Calculated properties

## trigonal ordered Hf0.5Ti0.5N in P3m1
PBE results
remark: doubtful: it includes the strain energy of another functional's geometry
ΔHf: -1.81 eV/atom

## BiNiO3 in R3c
PBEsol results
ΔHf: -1.06 eV/atom

## sillimanite (Al2SiO5) in Pnma
PBE+D4 results
ΔHf: -2.95 eV/atom
lab value: formation enthalpy = -2586.1 kJ/mol (sillimanite, 298.15 K)

## monoclinic CdSnO2 in P21/m
LDA results
ΔHf: -1.30 eV/atom

## rock-salt titanium(IV) carbide
LDA results
ΔHf: -0.92 eV/atom
lab value: formation enthalpy = -184.1 kJ/mol (298.15 K, oxygen bomb calorimetry)

## rhombohedral NaTaS3 in R3c
vdW-DF-cx results
ΔHf: -1.20 eV/atom

## rhombohedral ZrTaCSi in R3m
PBEsol results
ΔHf: -0.64 eV/atom

## rhombohedral Ag3Co3Sn2 in R3m, FM
PBE results
ΔHf: 0.21 eV/atom

## trigonal ordered Sn1.5Ge0.5C in P3m1
PBEsol results
ΔHf: 0.65 eV/atom

## orthorhombic Sc2InN3 in Immm
PET-OMat-S+D3(BJ) (machine-learned potential) results
ΔHf: -1.35 eV/atom

## orthorhombic zirconium digermanide (ZrGe2) in Fddd
PBEsol results
ΔHf: -0.65 eV/atom

## hexagonal Rb3Cl2Br in P-6m2
PBE+D3 results
remark: doubtful: it includes the strain energy of another functional's geometry
ΔHf: -2.03 eV/atom